DFT results

| compound | space group | functional | onset of direct absorption at 1 per μm [eV] | calculated onset above band gap [eV] | onset of direct absorption at 10 per μm [eV] | direct absorption at 589 nm [per μm] | efficiency of an ideal solar cell 0.5 μm thick by direct absorption [%] |
|---|---|---|---|---|---|---|---|
| rubidium sodium technetium bromide (RbNaTcBr₆) | P3̄1c | r2SCAN+rVV10 shifted to the HSE06 gap | 3.04 | 0.07 | 3.15 | 0.00 | 4.2 |
| C₅H₆N₃Br | P1̄ | r2SCAN+rVV10 shifted to the HSE06 gap | 3.81 | 0.06 | 3.98 | 0.00 | 0.2 |
| sodium lithium aluminum hydride (NaLi₂AlH₆) | R3 | r2SCAN shifted to the HSE06 gap | 5.49 | 0.76 | 5.69 | 0.00 | 0.0 |
| magnesium indium protactinium oxide (Mg₂InPaO₆) | R3 | r2SCAN shifted to the HSE06 gap | 5.28 | 0.26 | 5.82 | 0.00 | 0.0 |
| LiAl(SO₄)₂ | C2/m | r2SCAN shifted to the HSE06 gap | 9.26 | 1.34 | 9.72 | 0.00 | 0.0 |
| indium chromium fluoride (InCrF₆) | R3̄ | r2SCAN+U shifted to the HSE06 gap | 5.47 | 0.29 | 7.93 | 0.00 | 0.0 |
| Cs₅IO₆ | C2/m | r2SCAN shifted to the HSE06 gap | 3.97 | 0.87 | 4.89 | 0.00 | 0.3 |
| cerium zinc aluminum sulfide (Ce₃ZnAlS₇) | P6₃ | r2SCAN shifted to the HSE06 gap | 3.40 | 0.27 | 5.11 | 0.00 | 1.2 |
| NaCu₂SbCl₆ | R3̄ | r2SCAN+rVV10 shifted to the HSE06 gap | 3.51 | 0.28 | 3.69 | 0.00 | 1.1 |
| cesium zinc oxide (Cs₂Zn₃O₄) | Ibam | r2SCAN shifted to the HSE06 gap | 3.75 | 0.03 | 4.82 | 0.00 | 0.4 |
| strontium neptunium oxide (Sr₃NpO₆) | R3̄ | r2SCAN shifted to the HSE06 gap | 5.35 | 0.94 | 5.48 | 0.00 | 0.0 |
| lithium strontium cobalt fluoride (LiSrCoF₆) | P2₁/c | r2SCAN+U shifted to the HSE06 gap | 4.34 | 0.02 | 5.19 | 0.00 | 0.0 |
| NaAg₂(HF₂)F₂ | Fmm2 | r2SCAN shifted to the HSE06 gap | 3.95 | 1.36 | 4.82 | 0.00 | 0.0 |
| KAgB2Br8 | R-3 | r2SCAN+rVV10 shifted to the HSE06 gap | 5.09 | 0.38 | 5.56 | 0.00 | 0.0 |
| C₁₆H₁₈ClNO | P1̄ | r2SCAN+rVV10 shifted to the HSE06 gap | 3.95 | 0.03 | 4.39 | 0.00 | 0.0 |
| K2FeSnCl6 | P-1 | r2SCAN+U+rVV10 shifted to the HSE06 gap | 3.58 | 0.11 | 3.77 | 0.00 | 0.9 |
| RbOH·3H₂O | P2₁/c | r2SCAN+rVV10 shifted to the HSE06 gap | 6.69 | 0.27 | 7.73 | 0.00 | 0.0 |
| C6H10N3O6PZn | P-1 | r2SCAN+rVV10 shifted to the HSE06 gap | 6.01 | 0.01 | 6.03 | 0.00 | 0.0 |
| BaSiN₂ | Cmce | r2SCAN shifted to the HSE06 gap | 4.44 | 0.32 | 4.60 | 0.00 | 0.0 |
| Ni₃OF₅ | P1 | r2SCAN+U shifted to the HSE06 gap | 3.01 | 0.15 | 3.56 | 0.00 | 3.5 |
| C30H44S4 | P-1 | r2SCAN+rVV10 shifted to the HSE06 gap | 3.61 | 0.07 | 3.61 | 0.00 | 0.7 |
| strontium zirconium oxide (SrZrO₃) | R3̄c | r2SCAN shifted to the HSE06 gap | 5.52 | 0.27 | 5.82 | 0.00 | 0.0 |
| sodium protactinium tantalum nitride (Na₃Pa₂TaN₆) | C2/m | r2SCAN shifted to the HSE06 gap | 3.07 | 0.44 | 3.38 | 0.00 | 3.4 |
| MgMoPoO₆ | P2₁2₁2 | r2SCAN+rVV10 shifted to the HSE06 gap | 4.35 | 0.18 | 4.50 | 0.00 | 0.0 |